| formula | measured | functional | result |
|---|---|---|---|
| ilmenite-type cadmium metastannate | - | rSCAN | electron effective mass m* 0.20 m_0 |
| NaCl-type cesium chloride | CsCl (Pm-3m): formation enthalpy = -443 kJ/mol (298 K) | DFT (LDA) | heat of formation -2.14 eV per atom |